First-principles data

* atomic Br adsorbed on Al-terminated D023-ZrAl3(110): detailed balance with unit sticking on rev-vdW-DF2 (remark: this method missed its lab check on binding energies) log10 of the desorption rate constant in s⁻¹ (200 °C) -24.1, log10 of the desorption rate constant in s⁻¹ (300 °C) -17.5, log10 of the desorption rate constant in s⁻¹ (400 °C) -12.8
* Cu(Me-amd) adsorbed on Al/Cu-terminated θ-CuAl2(101), Me-amd: N,N'-dimethylacetamidinate: detailed balance with unit sticking on rev-vdW-DF2 (remark: this method missed its lab check on binding energies) log10 of the desorption rate constant in s⁻¹ (200 °C) -30.2, log10 of the desorption rate constant in s⁻¹ (300 °C) -21.6, log10 of the desorption rate constant in s⁻¹ (400 °C) -15.6
* Al(CH3)2Cl adsorbed on Al-terminated Ni2Al3(10-11): detailed balance with unit sticking on optB88-vdW//rev-vdW-DF2 (remark: the same calculation in rev-vdW-DF2 missed its lab check on binding energies) log10 of the desorption rate constant in s⁻¹ (200 °C) -0.2, log10 of the desorption rate constant in s⁻¹ (300 °C) 3.0, log10 of the desorption rate constant in s⁻¹ (400 °C) 5.1